formula & symmetry & case & method & result \\
\hline
Pt$_{3}$HgIn$_{2}$ & P4/mmm, #123 & (001)-plane biaxial strain: +3% & r²SCAN & atomic volume 18 Å³/atom \\
Co$_{3}$IrN & Pm$\bar{3}$m, #221 & - & HSE & density of states N(E) averaged over approximately E$_{F}$ ± 0.2 eV 0.252 states/eV per atom; spin polarisation in the vicinity of the Fermi level -69.99 %; maximum site-projected spin moment 1.961 Bohr magnetons \\
V$_{6}$PtAl & Pm$\bar{3}$, #200 & - & GGA-PBEsol & Poisson's ratio (Hill) 0.297; speed of sound (longitudinal, polycrystalline) 6.443 km/s; isotropic aggregate V$_{S}$ 3.459 km/s; Debye temperature from elastic constants 484.3 K \\
VCo4Ga3 & Cmmm & Cmmm order with 33% unlike pairs & r2SCAN+rVV10 & net magnetic moment μ 0.3 μB/atom \\